[Boltzmann equation in r²SCAN] defect chalcopyrite mercury selenogallate: off-diagonal fraction κOD/κL at room temperature (BTE, r2SCAN) = 2.95 %, ratio of maximum to minimum directional lattice thermal conductivity at room temperature from the Boltzmann transport equation with the r2SCAN functional = 1.01, r2SCAN BTE phonon thermal conductivity κph in the direction of poorest heat conduction at room temperature = 2.06 W/(m·K), average frequency-normalised phonon linewidth at room temperature (Boltzmann transport, r2SCAN) = 1.85 %, r2SCAN direction-averaged lattice thermal conductivity κL at room temperature = 2.07 W/(m·K)
[DFT-r2SCAN] tetragonal Ta₂Mo(103) in I4/mmm, no. 139: E_surf = 2.77 J/m²